First-principles data

PBEsol run on Zr2Sn in P4/nmm, (100) surface, 6.1 Å film finished: work function = 3.6 eV
WC run on Ag8Cu, film with its surfaces parallel to the (100) planes, ~9 Å thick ({731} of the parent cubic lattice), outermost Ag replaced by Au finished: work function = 4.4 eV
LDA run on Co5Pd in #164, (10-10) surface, 6.6 Å thick film finished: work function = 4.8 eV
r2SCAN run on Zr3S in #63, (010) surface, 5.0 Å thick film finished: work function = 3.9 eV
r2SCAN+SOC run on YZr4Ru5 in P4/mmm, (110) surface, 4.6 Å film finished: work function = 4.0 eV
vdW-DF3-opt2 run on La3Pd2Si2N3 in #139, (100) surface, 7.7 Å thick film finished: work function = 3.2 eV
LDA run on Pt4S3Se3Te2 in #8, two-dimensional crystal, 2 ML (remark: doubtful) finished: work function = 5.5 eV
optB88-vdW run on LaTaGe in #129, (100) surface, 6.1 Å thick film finished: work function = 3.0 eV
PBEsol run on ScFeSi in #129, (100) surface, 9.7 Å thick film finished: work function = 4.1 eV
LDA run on V2WFe in #225, (110) surface, 10.4 Å thick film finished: work function = 5.1 eV
r2SCAN+SOC run on Rh5Cu in P4/mmm, (110) surface, 7.6 Å film finished: work function = 5.0 eV
vdW-DF-C09 run on Ca2LaCu4Ga2 in #12, (110) surface, 7.8 Å thick film finished: work function = 2.7 eV
HSE12s run on Y8IrZn2 in C2/m, (110) surface, 9.6 Å film finished: work function = 3.1 eV
PBEsol run on Pb4SnSe4Te in R-3m, (11-20) surface, 6.5 Å film finished: work function = 4.1 eV
SCAN+rVV10 run on La3NTeSe in P21/m, (010) surface, 8.4 Å film finished: work function = 2.9 eV
BEEF-vdW run on Ir2Ni8Zn in #12, (001) surface, 10.9 Å thick film finished: work function = 5.0 eV
HSEsol run on CaPt2Ga2 in #139, (100) surface, 6.1 Å thick film finished: work function = 3.9 eV
LDA run on Sc2Cu2In in #127, (100) surface, 7.1 Å thick film finished: work function = 3.7 eV
r2SCAN run on Co4ZnGa3 in #166, (11-20) surface, 8.0 Å thick film (remark: doubtful: the cells may be in different spin or electronic states, so their differences needn't come from the stated change) finished: work function = 4.9 eV
r2SCAN run on FePt2Zn in #123, (110) surface, 3.9 Å thick film finished: work function = 5.0 eV
PBEsol+SOC run on hexagonal USi2, (11-20) surface, 8.0 Å thick film finished: work function = 3.9 eV [observed: USi2 (phase not stated): work function = 3 eV (thermionic emission)]
r2SCAN run on Sc3Ir2Co in #65, (010) surface, 13.4 Å thick film finished: work function = 4.2 eV
HSE06 run on Ti2ZnGe3, (110) film, about 8 Å thick (on the ordered crystal's own axes), with Mn for the outermost Ti (remark: doubtful) finished: work function = 4.5 eV
HSE06 run on TaB2 in #141, (100) surface, 6.4 Å thick film finished: work function = 5.3 eV [observed: TaB2 (P6/mmm): work function = 4.06 eV (extrapolated to 0 K from linear high-temperature dependence)]